First-principles data

Calculations on rhombohedral Li$_8$Hg$_2$In in R-3m with r2SCAN yield a formation energy from the elements of -0.29 eV atom⁻¹.
With HSE06, we obtain for monoclinic BaSbF$_6$ in C2/m a maximum absolute site-projected moment within Sb spheres of 0.18 μ_B.
With r2SCAN+rVV10, we obtain for monoclinic BaTe$_6$ in P2$_1$/m a DOS(E$_F$) (with SOC) of 0.28 per eV per atom.
With r2SCAN, we obtain for orthorhombic Li$_3$CuCl$_6$ in Cmc2$_1$ an atomic volume of 23.5 Å3/atom.
Calculations on monoclinic C$_4$H$_2$N$_4$S$_4$ in C2/c with r2SCAN+rVV10 yield a V$_{zz}$(H) of 2.70 ×10²¹ V/m², a (V$_{xx}$ − V$_{yy}$)/V$_{zz}$ at the H site of 0.06, a H NQCC (absolute value) of 0.187 MHz and a max. NQR freq. (H) of 0.143 MHz.
With r2SCAN, we obtain for orthorhombic ZrCu$_6$Ga$_6$ in Immm an interband contribution to ε$_2$ at 3 eV of 25 and an interband contribution to ε$_2$ at 5 eV of 8.3.
With r2SCAN, we obtain for hexagonal La$_3$BeAlS$_7$ in P6$_3$ a Be NQCC (absolute value) of 0.045 MHz, a max. NQR freq. (Be) of 0.023 MHz, a V$_{zz}$(Al) of -0.124 ×10²¹ V/m², a (V$_{xx}$ − V$_{yy}$)/V$_{zz}$ at the Al site of 0.00, an Al NQCC (absolute value) of 0.439 MHz and a max. NQR freq. (Al) of 0.132 MHz.
With r2SCAN, we obtain for Sb2O(SO4)2 in P41212 an in-plane electron effective mass m*$_{ab}$ of 2.4 m_0 and an electron effective mass along c of 16 m_0.
Calculations on hexagonal Y$_6$TiBi$_2$ in P-62m with r2SCAN+rVV10 yield a nearest-neighbour Y–Ti distance of 3.01 Å and a nearest-neighbour Y–Bi distance of 3.22 Å.
Calculations on tetragonal SmTb(PO$_4$)$_2$ in I-4m2 with r2SCAN yield a nearest-neighbour P–O distance of 1.54 Å, a nearest-neighbour Tb–O distance of 2.34 Å and a nearest-neighbour Sm–O distance of 2.36 Å.
Calculations on SrRhIrP2 in I-4m2 with r2SCAN yield a N(E$_F$) of 0.39 per eV per atom.
With r2SCAN+rVV10, we obtain for rhombohedral TlErTe$_2$ in R-3m a ΔE(VB1–VB2) of 0.91 eV.
With r2SCAN, we obtain for Li2Cu2PoO6 in C2/m an abs(m$_{spin}$) on Cu (SOC) of 0.63 μ_B.
Calculations on trigonal InCrSnF$_6$ in P3m1 with r2SCAN+U+rVV10 shifted to the HSE06 gap yield a long-wavelength index of refraction of 1.86, a high-frequency dielectric constant ε$_∞$ of 3.47, a n(589 nm) of 1.93, a long-wavelength birefringence of 0.037, a birefringence value (Δn) at λ = 589 nm of 0.034 and a constringence of 15.
Calculations on B2 yttrium antimonide with r2SCAN+rVV10 yield a DOS(E$_F$) (with SOC) of 0.47 per eV per atom.
With r2SCAN+U+rVV10 shifted to the HSE06 gap, we obtain for ilesite (MnSO$_4$·4H$_2$O) a direct optical absorption onset E$_{onset}$ at 1 μm⁻¹ of 6.71 eV, a calculated blueshift of the absorption onset from the bandgap of 1.17 eV, a direct optical absorption onset E$_{onset}$ at 10 μm⁻¹ of 8.43 eV, an absorption coefficient at 589 nm from direct transitions of 0.00 per μm and an ideal solar cell efficiency η (thickness L = 0.5 μm, direct absorption) of 0.0 %.
With r2SCAN, we obtain for orthorhombic Sc$_3$AgS in Pnma a C$_{abs}$/V of a small sphere in water (400–700 nm) of 24 μm²/μm³ and a C$_{abs}$/V of a small sphere in water (700–1350 nm) of 6.8 μm²/μm³.
Calculations on Li2SrPbSb2 in P-3m1 with r2SCAN+rVV10 yield a nearest-neighbour Li–Sb distance of 2.87 Å, a nearest-neighbour Li–Pb distance of 3.06 Å and a nearest-neighbour Sr–Sb distance of 3.43 Å.
Calculations on tetragonal BaEu$_2$Ti$_2$O$_7$ in I4/mmm with r2SCAN yield a ΔE to next VB (same spin) of 0.00 eV.
With r2SCAN, we obtain for tetragonal Ba$_2$In$_4$Ga$_3$Al in P-4m2 a nearest-neighbour In–Ga distance of 2.72 Å, a nearest-neighbour In–Al distance of 2.82 Å and a nearest-neighbour Ba–Ga distance of 3.64 Å.
With r2SCAN, we obtain for LiPdPtGa in I-4m2 an interband contribution to ε$_2$ at 0.5 eV of 21, an interband contribution to ε$_2$ at 0.75 eV of 34, an interband contribution to ε$_2$ at 1 eV of 24, an interband contribution to ε$_2$ at 1.25 eV of 19, an interband contribution to ε$_2$ at 1.5 eV of 17 and an interband contribution to ε$_2$ at 2 eV of 14.
With r2SCAN, we obtain for orthorhombic La$_2$PuS$_5$ in Pnma a Pu atomic magnetic moment μ(Pu) of 4.01 μ_B.
With r2SCAN, we obtain for hexagonal LuPtSn in P-62m an average partial charge on lutetium by Bader partitioning of 1.72 e, an average partial charge on platinum by Bader partitioning of -1.82 e and an average partial charge on tin by Bader partitioning of 0.10 e.
With r2SCAN, we obtain for Mg14GaAl in Amm2 a stiffness coefficient c$_{44}$ of 17.4 GPa, a stiffness coefficient c$_{55}$ of 18.5 GPa and a stiffness coefficient c$_{66}$ of 19.8 GPa.